the sodium mercury gold bromide Na2HgAuBr6 (P1) was studied in r²SCAN+rVV10 shifted to the HSE06 gap, where its refractive index at 589 nm for light polarized at 57° to b equals 2.07, its index of refraction at 37° to the a-axis for a wavelength of 589 nm equals 2.28 and its n at 589 nm along the indicatrix axis 25° from the crystallographic c axis equals 2.35.
Within r2SCAN, AgPbRhF6 (P42nm) is found to have a principal EFG component Vzz at the Ag site of -2.20 ×10²¹ V/m², an EFG asymmetry parameter η at the Ag site of 0.72, a principal EFG component Vzz at the Pb site of 7.32 ×10²¹ V/m², an EFG asymmetry parameter η at the Pb site of 0.44, a principal EFG component Vzz at the Rh site of 2.86 ×10²¹ V/m² and an EFG asymmetry parameter η at the Rh site of 0.10.
intermetallic Hf5Co4Pt (P4/mmm) was studied in r2SCAN, where its largest sphere-integrated spin magnetisation equals 1.55 μB.
NaPbRhF6 (P42nm) was studied in r2SCAN, where its heat of formation equals -2.3 eV per atom.
C14H14O3 (P-1) was studied in r²SCAN+rVV10, where its C 2p PDOS per atom integrated over occupied states equals 2.7, its centre of gravity of the occupied C 2p states with respect to the top of the valence band equals -5.00 eV, its H 1s PDOS per atom integrated over occupied states equals 0.7, its centre of gravity of the occupied H 1s states with respect to the top of the valence band equals -5.27 eV, its O 2p PDOS per atom integrated over occupied states equals 4.5 and its centre of gravity of the occupied O 2p states with respect to the top of the valence band equals -3.94 eV.
intermetallic Ba2LaMg9 (R-3m) was studied in r2SCAN, where its Im ε_inter at ħω = 0.5 eV equals 95, its Im ε_inter at ħω = 0.75 eV equals 55, its Im ε_inter at ħω = 1 eV equals 39, its Im ε_inter at ħω = 1.25 eV equals 22, its Im ε_inter at ħω = 1.5 eV equals 19 and its Im ε_inter at ħω = 2 eV equals 11.
Within r²SCAN with spin–orbit coupling, La3CuGeS7 (P63) is found to have a hole-band spin splitting of 15 meV and a magnitude of the conduction-band spin splitting of 0.00 meV.
Within r²SCAN+rVV10, KCaAsO4·8H2O (Amm2) is found to have an effective mass of holes in the c direction of 5.0 m_e, a mh* along b of 13 m_e and a hole effective mass along the a axis of 34 m_e.
Within r2SCAN, the barium lanthanum plutonium oxide BaLaPuO6 (P-31c) is found to have a computed Eg (direct) of 2.15 eV and a computed energy gap including spin-orbit interaction of 1.59 eV.
Within r²SCAN+rVV10, LiVCl2F4 (I4/mmm) is found to have an electron DOS effective mass of 11 m_e, a conduction-band effective DOS at room temperature of 9e+20 per cm³, an energy distance from the lowest conduction band to the next of 0.00 eV, a valence-band hole effective mass of 1.9 m_e, a mh* (DOS) of 4.3 m_e and a hole effective density of states (Nv) at room temperature of 2.2e+20 per cm³.
intermetallic NiRhIrPt (P4mm) was studied in r2SCAN, where its Ni 3d partial density of states at the Fermi level per eV per Ni atom equals 0.84, its Rh 4d partial density of states at the Fermi level per eV per Rh atom equals 1.01, its Ir 5d partial density of states at the Fermi level per eV per Ir atom equals 1.00 and its Pt 5d partial density of states at the Fermi level per eV per Pt atom equals 0.58.
Within r²SCAN+rVV10, AlVTe2O8 (P21/c) is found to have an Al 3p PDOS per atom integrated over occupied states of 0.7, a centre of gravity of the occupied Al 3p states with respect to the top of the valence band of -4.15 eV, a V 3d PDOS per atom integrated over occupied states of 2.9, a centre of gravity of the occupied V 3d states with respect to the top of the valence band of -3.37 eV, a Te 5s PDOS per atom integrated over occupied states of 1.4 and a centre of gravity of the occupied Te 5s states with respect to the top of the valence band of -7.95 eV.
Within r2SCAN, intermetallic CuAuZn2 (I4/mmm) is found to have a Cu 3d PDOS per atom integrated over occupied states of 9.8, an occupied Cu 3d band center relative to the Fermi level of -3.13 eV, an Au 5d PDOS per atom integrated over occupied states of 9.8, an occupied Au 5d band center relative to the Fermi level of -5.50 eV, a Zn 3d PDOS per atom integrated over occupied states of 10 and an occupied Zn 3d band center relative to the Fermi level of -7.89 eV.
TlAg2RhCl8 (P2/m) was studied in r²SCAN+rVV10, where its mean Tl Bader volume equals 19.3 Å³, its mean Ag Bader volume equals 18.4 Å³, its mean Rh Bader volume equals 13.3 Å³ and its mean Cl Bader volume equals 26.3 Å³.
Within r²SCAN with spin–orbit coupling, the lanthanum indium gallium bromide LaIn2GaBr6 (R3) is found to have a hole-band spin splitting of 0.00 meV, a magnitude of the conduction-band spin splitting of 9 meV and a conduction-band spin-splitting constant α of 0.08 eV Å.
NaGdFeH6 (F-43m) was studied in r2SCAN, where its cell volume per atom equals 9 Å^3/atom.